1. Cu3In (#139): optB88-vdW electronic density of states near the Fermi level (within about 0.2 eV) 0.283 states/eV per atom, ⟨v_F⟩ 12.25 10⁵ m/s
2. bcc barium, biaxially strained by -1.5% in the (001) plane: LDA electronic density of states near the Fermi level (within about 0.2 eV) 1.258 states/eV per atom, ⟨v_F⟩ 4.069 10⁵ m/s, energy relative to the unstrained structure 0.931 meV atom⁻¹, mean in-plane stress (negative in compression) -0.186 GPa